SnMgO2 (P4mm) / rev-vdW-DF2 / atomic volume: 18 A^3/atom
MgAg2CoF7 (Ima2) / PBE+U / largest atomic spin magnetic moment: 3.200 Bohr magnetons
4H-ZnS (P6_3mc), P63mc (form 2) before relaxation / PW91 / computed energy gap: 2.2 eV [observed: band gap = 3.85 eV (4H)]
Ti2SiTe6 (C2/m), +2% biaxial strain in the (001) plane, other dimensions held / PBE+D3(BJ) / average nearest-neighbour interatomic distance: 2.744 Å / smallest first-neighbour distance of titanium: 2.751 Å / longest Ti–X distance (X = first-shell neighbor): 2.802 Å